formula; space group; system; theory; remark; result
F⁻ production by DEA to gas-phase AsF3 with AsF2 as the neutral fragment; -; -; r2SCAN-D4//ωB97X-D3(BJ); not checked against measurements; 0 K thermochemical threshold energy 1.67 eV
reaction of Si(OSiH3)3–OSiH3 (model compound for SiO2) with HF and the H3O⁺ ion that cleaves the Si–O linkage in water; -; 3 further explicit waters, etchant at 1 mol/L, its parts already together, associative path; r2SCAN-D4/SMD//B3LYP-D4; this method missed its lab check; "G(reactant complex) − G(separated reactants) at 25 °C 38.2 kJ/mol; free energy of activation from the separated reactants to the first transition state at 25 °C (Si–F bond formation with 2 hydrogen transfers) 73.2 kJ/mol; free energy of intermediate 1 (adduct) at 25 °C with respect to the separated reactants 70.5 kJ/mol; G_rel of intermediate 2 (adduct, 25 °C, reference: reactants at infinite separation) 63.0 kJ/mol; Gibbs energy ΔG of the post-reactive complex relative to the reactants at infinite separation (25 °C) 32.6 kJ/mol"
the reaction CH3C(C)CH* → CH3CC* + CH* on Ni(111); -; -; RPBE//rev-vdW-DF2; -; activation energy from the adsorbed reactant 1.04 eV
solid Zr(C5H4Me)2Cl2; -; molecular crystal, space group Pnma, 4 formula units per primitive cell, hypothetical packing copied from the Hf analogue; r2SCAN+rVV10//rev-vdW-DF2; the same calculation in rev-vdW-DF2 missed its lab check on differences between like compounds; "static sublimation energy without vibrational contributions 127.7 kJ/mol; solid-to-gas enthalpy change at 298 K 122.6 kJ/mol"
pristine W(110); -; inhibitor layer of trimethoxy(propyl)silane (bound by Si(nPr)(OMe)3 → SiC5H13O2* + CH2O* + ½ H2), 1.48 nm² cell; rev-vdW-DF2//r2SCAN+rVV10; "r2SCAN+rVV10 missed its lab check on layers' densities and losses; its electronic state is in doubt"; "stepwise reaction energy per added molecule for a coverage increase from 1.3 to 2 molecules/nm² -1.02 eV; stepwise reaction energy per added molecule for a coverage increase from 2 to 2.7 molecules/nm² 1.18 eV"
HiPr-amd adsorbed on Co(0001); -; HiPr-amd: N,N'-diisopropylacetamidine; rev-vdW-DF2; this method missed its lab check; "adsorption energy E_ads (negative = bound) -1.50 eV; energy of formation from CH4(g), NH3(g) and H2(g) 5.20 eV"
the reaction SiH3* → SiH2* + H* on Mo(110); -; -; harmonic transition-state theory on RPBE//rev-vdW-DF2; -; "log10 of the forward rate constant in s⁻¹ at 200 °C 12.0; log10 of the forward rate constant in s⁻¹ at 300 °C 12.2; log10 of the forward rate constant in s⁻¹ at 400 °C 12.3; log10 of the reverse rate constant in s⁻¹ at 300 °C, per site at unit coverages 8.6"
CuAu-I ordered InGaAs2; P-4m2; vacancy of Ga, an ordered alloy, in its lowest form at each charge; DFT-HSE06; not checked against measurements; "trace of the relaxation volume tensor for q = -2, E_F at the VBM -11.9 Å3; relaxation volume ΔV_rel of the -2 charge state, Fermi energy at the conduction band edge -45.2 Å3; strain derivative of the defect formation energy, dE_f/dε, for biaxial tension in the (001) plane, q = -2, E_F at the VBM 78 meV/%; minimum strain derivative of the defect formation energy over orientations, uniaxial tension along [100] of the tetragonal cell, charge state -2, Fermi level at the VBM 30 meV/%; strain coefficient of the formation energy (tension positive) for uniaxial loading along [100] of the tetragonal cell with free lateral relaxation, most positive over orientations, charge -2, Fermi level at E_V 46 meV/%"
clean Si(100)-p(2×2) with buckled dimers; -; O atom (bonded to C) of intact adsorbed CO, coverage 0.85 per nm²; PBEsol ΔSCF on r2SCAN+rVV10 geometries; "not checked against measurements; less sure, as electrons probably drifted into a level that the hole pulls down"; O 1s binding energy shift relative to O bonded to C in gas-phase CO -4.37 eV
amorphous InGaZnO4 (cooled at 270 K/ps); -; O atom (bonded to 3 In at 2.00 to 2.10 Å), defect-free, quenched sample 3; HSE06 on r2SCAN geometries; "such values missed their lab check; a learned potential made the glass"; electric quadrupole coupling constant C_Q of the O-17 nucleus 6.40 MHz
intrinsic stacking fault (ISF) on (111) in random fcc Ag0.833Al0.167; -; without segregation; DFT-r2SCAN; this method missed its lab check; stacking-fault energy γ_SF 3.2 mJ/m²
monoclinic HfO2; P21/c; Na on Hf's site, net spin 2 μB at charge +1 and 1 μB at charge 0; HISS; "the same atoms are lower as another defect; this method missed its lab check"; "(+1/0) defect level above the top of the valence band 1.11 eV; (+1/0) defect level below the bottom of the conduction band 5.46 eV"